Rh5Ge3 (101) surface [Pbam] by r²SCAN → work function φ 4.51 eV